Relaxed structures from a DFT study of these cases:
- a Ga dangling bond (backed by three N) with Si in place of the Ga near the interface of SiO2 on the polar faces of Al0.25Ga0.75N
- a Ga dangling bond (backed by three N) near the interface of SiO2 on the polar faces of Al0.25Ga0.75N

They can include metastable forms and reference structures, such as a clean host or a free molecule. Learned potentials proposed many of the starting structures, and made any amorphous part.

A periodic cell (Al20Ga58H5N75O73Si34, charge -2), relaxed in HSE06:
265
Lattice="11.4786 0 0 -0.4415 11.4701 0 0.8757 -0.6175 24.9292" pbc="T T T"
N 2.261 8.834 0.415
N 8.453 7.179 0.474
N 9.356 4.151 0.647
N 4.578 11.05 0.565
N 6.199 4.884 0.713
N 3.255 5.707 0.682
N 0.118 6.437 0.665
N 5.385 7.919 0.658
N 1.829 0.402 0.84
N 7.174 1.895 0.84
N 0.99 3.383 0.816
N 10.712 9.555 0.807
N 7.734 10.311 0.81
N 10.325 1.132 0.899
N 4.086 2.687 0.931
Ga 7.984 5.4 1.23
Ga 1.879 7.022 1.236
Ga 10.253 7.705 1.21
Ga 4.051 9.285 1.197
Ga 6.746 0.077 1.333
Ga 3.695 0.838 1.294
Ga 11.109 4.689 1.307
Ga 7.172 8.505 1.291
Al 1.006 10.054 1.259
Al 0.545 1.647 1.437
Ga 8.96 2.388 1.38
Ga 2.74 3.966 1.403
Al 4.975 6.162 1.352
Al 9.44 10.848 1.399
Ga 5.86 3.162 1.48
N 11.113 4.679 3.241
N 7.976 5.436 3.202
N 4.952 6.206 3.242
N 1.921 7.001 3.207
N 10.22 7.708 3.171
N 7.1 8.475 3.222
N 4.052 9.214 3.181
N 1.049 9.971 3.16
N 6.715 0.081 3.268
N 3.671 0.845 3.252
N 0.573 1.636 3.288
N 8.914 2.399 3.31
N 2.753 3.99 3.325
N 9.386 10.786 3.261
N 5.851 3.198 3.382
Ga 0.113 6.469 3.842
Al 5.364 7.975 3.846
Ga 10.724 9.492 3.826
Ga 1.894 0.315 3.856
Ga 10.264 1.115 3.892
Ga 7.151 1.866 3.947
Ga 4.064 2.645 3.93
Ga 0.976 3.43 3.922
Ga 9.336 4.2 3.898
Al 6.261 4.965 3.904
Al 3.206 5.739 3.887
Ga 8.454 7.209 3.859
Al 2.327 8.746 3.852
Ga 7.602 10.265 3.886
Ga 4.513 11.008 3.898
N 5.345 8.008 5.743
N 1.87 0.324 5.783
N 10.245 1.104 5.808
N 0.935 3.437 5.838
N 9.376 4.204 5.829
N 6.256 4.958 5.787
N 3.169 5.741 5.776
N 0.129 6.435 5.791
N 8.449 7.226 5.789
N 2.339 8.722 5.754
N 10.703 9.5 5.751
N 7.55 10.296 5.821
N 4.525 10.992 5.844
N 7.121 1.829 5.868
N 4.046 2.635 5.856
Ga 0.542 1.61 6.433
Ga 8.915 2.386 6.433
Al 11.119 4.686 6.425
Al 1.867 6.974 6.401
Ga 10.235 7.723 6.397
Al 4.066 9.234 6.432
Ga 0.987 10.005 6.429
Ga 9.36 10.77 6.407
Al 6.692 0.072 6.452
Ga 3.625 0.825 6.47
Ga 5.825 3.175 6.481
Ga 2.718 3.95 6.45
Ga 8.011 5.45 6.495
Ga 4.939 6.231 6.495
Ga 7.109 8.492 6.463
N 6.676 0.093 8.328
N 0.551 1.571 8.347
N 8.899 2.375 8.339
N 11.107 4.654 8.293
N 1.86 6.951 8.278
N 10.196 7.726 8.3
N 4.102 9.204 8.322
N 9.347 10.759 8.315
N 3.588 0.862 8.408
N 5.788 3.214 8.423
N 2.748 3.908 8.376
N 7.96 5.423 8.432
N 7.071 8.459 8.406
N 0.969 10.055 8.354
N 4.98 6.218 8.471
Ga 10.227 1.078 8.936
Al 4.042 2.658 8.949
Ga 11.531 6.464 8.894
Al 1.825 0.323 9.015
Ga 7.132 1.885 8.998
Ga 0.958 3.375 9
Ga 9.345 4.153 8.997
Ga 2.289 8.759 8.982
Ga 10.676 9.486 9.023
Ga 7.574 10.268 8.961
Ga 4.486 10.998 8.994
Al 6.251 4.941 9.136
Ga 3.18 5.691 9.052
Ga 8.464 7.223 9.069
Al 5.358 7.984 9.117
N 10.208 1.079 10.838
N 4.038 2.674 10.799
N 11.491 6.555 10.807
N 1.82 0.441 10.858
N 7.186 1.89 10.923
N 0.903 3.348 10.923
N 9.362 4.088 10.907
N 2.335 8.647 10.852
N 10.484 9.36 10.905
N 7.553 10.296 10.865
N 3.097 5.702 11.039
N 8.545 7.218 11.007
N 4.437 10.979 10.976
N 6.262 4.928 11.093
N 5.35 8.025 11.06
Ga 3.577 0.882 11.239
Al 1.764 6.991 11.229
Ga 9.331 10.764 11.437
Ga 6.67 0.106 11.502
Al 0.477 1.552 11.47
Al 8.942 2.341 11.519
Ga 11.125 4.712 11.468
Ga 5.778 3.071 11.583
Ga 2.667 3.853 11.644
Ga 7.189 8.523 11.625
Al 3.909 9.22 11.638
Ga 8.127 5.408 11.677
Si 10.255 7.765 11.74
Ga 4.902 6.224 11.783
Ga 0.852 9.924 12.269
O 11.653 1.169 13.131
O 5.315 2.19 13.139
O 9.184 2.161 13.228
H 2.718 3.69 13.168
O 11.421 5.156 13.201
O 6.875 -0.107 13.267
O 3.286 9.129 13.274
O 8.723 5.267 13.391
O 7.534 8.924 13.387
O 4.961 6.213 13.631
O 9.063 11.085 13.656
Si 10.241 1.151 13.89
Si 7.505 10.415 13.968
Si 10.14 5.295 14.153
Si 5.391 2.379 14.723
Si 3.262 9.182 14.879
O 6.478 3.577 14.966
Si 4.338 6.312 15.107
O 3.881 2.698 15.234
O 10.298 4.069 15.215
O 3.131 5.214 15.244
O 10.17 6.596 15.164
O 4.317 10.344 15.187
O 10.625 1.501 15.432
O 3.671 7.737 15.422
O 7.011 10.474 15.52
O 1.283 3.202 15.648
O 5.898 1.158 15.655
Si 2.805 3.738 15.817
O 1.899 9.479 15.763
Si 11.182 2.956 15.941
Si 5.538 11.047 15.933
O 7.957 5.521 16.077
Si 7.32 4.02 16.254
O 5.379 6.222 16.383
Si 9.105 6.664 16.354
O 8.711 8.241 16.597
O 10.958 9.685 16.72
O 8.372 2.914 16.786
Si 1.034 9.389 17.124
O 3.064 3.823 17.398
Si 9.518 9.387 17.417
O 10.844 3.026 17.545
O 6.26 4.094 17.493
O 5.26 10.687 17.48
O 8.617 10.707 17.745
Si 5.822 5.612 17.821
O 9.68 6.227 17.813
O 1.119 7.96 17.947
Si 9.319 2.92 18.104
O 1.549 10.542 18.18
O 7.115 6.228 18.637
Si 3.242 4.631 18.753
O 4.546 5.596 18.803
O 9.93 8.888 18.91
Si 5.567 -0.376 19.018
O 9.149 1.567 18.957
O 1.964 5.591 18.977
Si 8.653 5.753 18.973
Si 8.606 0.061 19.088
O 8.862 4.145 19.081
O 4.598 0.922 19.166
Si 1.5 7.103 19.284
O 7.047 0.091 19.428
Si 1.792 -0.363 19.69
O 3.448 3.45 19.823
O 4.61 9.771 19.839
O 2.164 1.197 19.885
O 2.74 7.869 19.981
Si 3.636 1.874 20.069
O 11.313 10.848 20.142
Si 10.082 9.822 20.224
O 11.746 6.886 20.345
O 9.097 6.455 20.354
O 8.802 10.774 20.376
Si 3.385 9.155 20.71
O 2.272 10.322 20.76
Si 10.35 7.123 21.116
O 10.229 8.715 21.371
O 4.312 1.905 21.53
O 5.753 -0.253 22.105
O 3.663 8.693 22.252
Si 5.216 1.159 22.608
O 10.187 6.482 22.637
O 6.155 8.627 23.141
O 5.337 4.198 23.194
O 1.569 7.301 23.203
O 10.17 1.914 23.344
O 8.756 4.095 23.339
O 11.471 4.247 23.26
O 2.738 4.708 23.304
O 6.409 1.939 23.379
O 7.407 6.261 23.372
O 8.167 -0.565 23.55
O 1.515 0.87 23.474
O 4.674 6.604 23.509
O 8.728 8.337 23.516
Si 2.686 8.385 23.529
Ga 5.985 10.357 23.527
Ga 1.168 5.565 23.648
O 1.97 9.86 23.636
O 10.299 10.358 23.615
O 4.091 0.648 23.735
Ga 6.996 3.719 23.706
Si 8.959 6.759 23.668
Si 10.18 3.456 23.764
Si 4.186 5.075 23.814
Si 6.144 7.225 23.815
Ga 11.248 0.597 23.858
Si 2.678 -0.064 24.017
Si 8.828 9.857 23.978
H 8.005 1.247 24.747
H 1.894 2.744 24.723
H 11.536 9.035 24.718
H 5.059 2.11 24.85
